Calculated properties

compound; space group; functional; result; measured
ZrHf2Nb; #25; PBE; "density 10.44 g/cm³; avg. NN distance rNN 2.996 Å; lattice constant a 3.051 Å; lattice constant b 5.059 Å; cell parameter along the c axis 5.578 Å; mean bond length between the Zr site and its 12 nearest neighbours 3.134 Å"; -
Zr2CN; P4/mmm; PBEsol; "density 7.049 g/cm³; avg. NN distance rNN 2.307 Å; lattice constant a 3.262 Å; cell parameter along the c axis 4.615 Å; mean bond length between the Zr site and its 6 nearest neighbours 2.307 Å"; -
ScNiAs; F-43m; r²SCAN; "density 6.082 g/cm³; avg. NN distance rNN 2.511 Å; lattice constant a 5.799 Å; mean bond length between the As site and its 4 nearest neighbours 2.511 Å"; -
LuScAlN3; #44; LDA; "density 7.424 g/cm³; avg. NN distance rNN 2.130 Å; lattice constant a 3.093 Å; lattice constant b 4.509 Å; cell parameter along the c axis 9.266 Å; mean bond length between the Lu site and its 6 nearest neighbours 2.261 Å"; -
YGaTe2H2; #25; PBEsol; "density 6.101 g/cm³; lattice constant a 3.460 Å; lattice constant b 4.184 Å; mean bond length between the Te site and its 12 nearest neighbours 3.136 Å"; -
ordered PbTi0.5Hf0.5O3; #107; PBEsol; "density 9.342 g/cm³; avg. NN distance rNN 2.059 Å; lattice constant a 5.656 Å; cell parameter along the c axis 8.186 Å; mean bond length between the Hf site and its 6 nearest neighbours 2.076 Å"; -
CsCl-type OsSi; -; PBE; "density 13.96 g/cm³; avg. NN distance rNN 2.564 Å; lattice constant a 2.961 Å; mean bond length between the Os site and its 8 nearest neighbours 2.564 Å"; density 13.98 g/cm³ (CsCl type), a = 2.96 Å (B2)
Ir; -; PBEsol; "density 22.66 g/cm³; avg. NN distance rNN 2.711 Å; lattice constant a 3.833 Å; mean bond length between the Ir site and its 12 nearest neighbours 2.711 Å"; density 22.42 g/cm³ (fcc, 293 K), a = 3.84 Å
InP; P63/mmc; PBE; "density 5.603 g/cm³; avg. NN distance rNN 2.786 Å; lattice constant a 3.884 Å; cell parameter along the c axis 6.616 Å; shortest In–X distance (X any atom) 2.786 Å"; InP (zincblende, F-43m): density 4.8 g/cm³
Ti2RuCu; #11; LDA; "density 7.794 g/cm³; avg. NN distance rNN 2.467 Å; lattice constant a 6.109 Å; lattice constant b 3.044 Å; cell parameter along the c axis 6.677 Å; cell angle beta (conventional cell) 116.7 degrees"; -
MgS; #186; PBE; "density 2.024 g/cm³; avg. NN distance rNN 2.466 Å; lattice constant a 4.033 Å; cell parameter along the c axis 32.82 Å; mean bond length between the Mg site and its 4 nearest neighbours 2.467 Å"; MgS (cubic, Fm-3m): density 2.68 g/cm³ (theoretical density)
VN; #194; r²SCAN; "density 6.256 g/cm³; avg. NN distance rNN 2.063 Å; lattice constant a 2.749 Å; cell parameter along the c axis 5.270 Å; shortest V–X distance (X any atom) 2.063 Å"; VN (rock-salt (B1), Fm-3m): density 6.13 g/cm³ (theoretical density from lattice constant)
InNi2Sb; #187; PBE; "density 8.335 g/cm³; avg. NN distance rNN 2.564 Å; lattice constant a 3.983 Å; cell parameter along the c axis 5.132 Å; mean bond length between the Ni site and its 8 nearest neighbours 2.617 Å"; -
ordered NiGe0.5Si0.5; #31; PBEsol; "density 7.243 g/cm³; avg. NN distance rNN 2.296 Å; lattice constant a 3.378 Å; lattice constant b 5.252 Å; cell parameter along the c axis 5.636 Å; mean bond length between the Ni site and its 10 nearest neighbours 2.508 Å"; -
LuScO3; #156; PBE; "density 7.404 g/cm³; avg. NN distance rNN 2.159 Å; lattice constant a 3.484 Å; cell parameter along the c axis 5.715 Å; mean bond length between the Lu site and its 7 nearest neighbours 2.295 Å"; -
Tl2CdTiTe4; #121; PBE; "density 6.674 g/cm³; avg. NN distance rNN 2.883 Å; lattice constant a 8.791 Å; cell parameter along the c axis 6.950 Å; mean bond length between the Ti site and its 4 nearest neighbours 2.645 Å"; -
ordered PbHgSe1.5Te0.5; #6; PBEsol; "density 7.882 g/cm³; avg. NN distance rNN 2.724 Å; lattice constant a 7.507 Å; lattice constant b 4.352 Å; cell parameter along the c axis 8.000 Å; cell angle beta (conventional cell) 108.0 degrees"; -
Nb3MoN4; #187; PBE; "density 8.322 g/cm³; avg. NN distance rNN 2.216 Å; lattice constant a 2.947 Å; cell parameter along the c axis 11.43 Å; mean bond length between the Mo site and its 6 nearest neighbours 2.193 Å"; -
AlGa4As5; I-4; r²SCAN; "density 4.960 g/cm³; avg. NN distance rNN 2.454 Å; lattice constant a 8.965 Å; cell parameter along the c axis 5.669 Å; mean bond length between the Al site and its 4 nearest neighbours 2.454 Å"; -
MnFe3; #187; LDA; "density 9.541 g/cm³; avg. NN distance rNN 2.366 Å; lattice constant a 2.417 Å; cell parameter along the c axis 7.654 Å; shortest Fe–X distance (X any atom) 2.363 Å"; -
B4NPAs2; R3m; PBE; "density 4.301 g/cm³; avg. NN distance rNN 1.868 Å; lattice constant a 3.201 Å; cell parameter along the c axis 31.08 Å; average distance from the B site to the atoms in its nearest-neighbour shell 1.943 Å"; -
Al2PBi; #160; PBEsol; "density 4.755 g/cm³; avg. NN distance rNN 2.469 Å; lattice constant a 4.157 Å; cell parameter along the c axis 20.58 Å; mean bond length between the Bi site and its 4 nearest neighbours 2.666 Å"; -
Ba3HfPb2O9; #38; PBEsol; "density 8.345 g/cm³; avg. NN distance rNN 2.270 Å; lattice constant a 4.246 Å; lattice constant b 17.98 Å; cell parameter along the c axis 5.988 Å; mean bond length between the Pb site and its 6 nearest neighbours 2.143 Å"; -
Sc3Al2B3N8; #25; PBE+D3(BJ); "density 2.860 g/cm³; avg. NN distance rNN 1.677 Å; lattice constant a 2.857 Å; lattice constant b 6.080 Å; cell parameter along the c axis 11.14 Å; mean bond length between the Sc site and its 3 nearest neighbours 1.996 Å"; -
AuAgIn3; #5; r²SCAN; "density 9.422 g/cm³; avg. NN distance rNN 2.830 Å; lattice constant a 11.89 Å; lattice constant b 6.813 Å; cell parameter along the c axis 5.750 Å; cell angle beta (conventional cell) 100.8 degrees"; -
ordered HgSe0.5Te0.5; #156; LDA; "density 8.241 g/cm³; avg. NN distance rNN 2.671 Å; lattice constant a 4.420 Å; cell parameter along the c axis 7.239 Å; mean bond length between the Hg site and its 4 nearest neighbours 2.711 Å"; -
PbSnS2; R-3m; PBE; "density 6.229 g/cm³; avg. NN distance rNN 2.947 Å; lattice constant a 4.190 Å; cell parameter along the c axis 20.52 Å; mean bond length between the S site and its 6 nearest neighbours 2.963 Å"; PbSnS2 (teallite, Pnma): density 6.36 g/cm³
HfMoTi2O8; #12; PBEsol; "density 6.236 g/cm³; avg. NN distance rNN 1.976 Å; lattice constant a 9.370 Å; lattice constant b 6.056 Å; cell parameter along the c axis 4.676 Å; cell angle beta (conventional cell) 90.48 degrees"; -
TaSi3CGe3; #8; PBEsol; "density 5.532 g/cm³; avg. NN distance rNN 2.112 Å; lattice constant a 7.741 Å; lattice constant b 7.042 Å; cell parameter along the c axis 6.571 Å; cell angle beta (conventional cell) 123.9 degrees"; -
BaSrCaMgGe2O8; #156; PBE; "density 4.748 g/cm³; avg. NN distance rNN 1.938 Å; lattice constant a 5.658 Å; cell parameter along the c axis 7.095 Å; mean bond length between the Ge site and its 4 nearest neighbours 1.771 Å"; -
Hf2TiTaSi4; Pmm2; PBE; "density 8.790 g/cm³; avg. NN distance rNN 2.662 Å; lattice constant a 3.740 Å; lattice constant b 7.606 Å; cell parameter along the c axis 4.637 Å; mean bond length between the Ta site and its 10 nearest neighbours 2.860 Å"; -
Sr2Zr2O3Se3; #47; PBE; "density 4.915 g/cm³; avg. NN distance rNN 2.478 Å; lattice constant a 4.949 Å; lattice constant b 5.392 Å; cell parameter along the c axis 8.135 Å; mean bond length between the Se site and its 2 nearest neighbours 2.622 Å"; -